Calculated properties

## gas-phase reaction between Ga(CH3)3 and OH yielding Ga(CH2)(CH3)2 and H2O by abstraction
PBE0-D3(BJ)//ωB97X-D3(BJ) results
enthalpy of reaction at 298 K: -74.7 kJ/mol

## elementary step OCH(O)NCHO* + * → OCHNCHO* + O* on Cu(111)
RPBE//rev-vdW-DF2 results
remark: not checked against measurements
energy of reaction with all species adsorbed separately: -0.68 eV

## aqueous conversion of [LaCl(H2O)7]²⁺ (square antiprismatic, singlet) to [LaCl(H2O)8]²⁺ (tricapped trigonal prismatic, singlet), equation balanced using liquid H2O
ωB97M-V/SMD//B3LYP-D4 with no outer waters results
remark: not checked against measurements
standard free energy change ΔG° at 25 °C: 1.7 kJ/mol

## the fifth transition state in the aqueous cleavage of the Ti-O bond of Ti(OH)3-OTi(OH)3 (a cluster model of TiO2) by H2O2 (keeping its O-O bond), 3 further explicit waters, etchant at 1 mol/L, a path on which the metal first binds the new group; at this point: Ti-O breaks
ωB97M-V/SMD//B3LYP-D4 results
Ti-O Wiberg bond order (bond to the leaving group): 0.07
central Ti atomic charge (IAO): 1.46 e
IAO partial charge of the leaving oxygen atom: -0.83 e